{"formula": "HgCd₄S₄Te", "sg": "Imm2", "case": "(100) face, slab thickness = 4.2 Å", "xc": "GGA-PBEsol", "specific surface energy [J/m²]": 0.29}